DFT results

gaseous HfCl4(OMe2)⁺ (doublet, cation of: tetrachloro(dimethyl ether)hafnium) was studied in ωB97X-D3(BJ), where its largest Cl-Hf-O angle equals 148 degrees.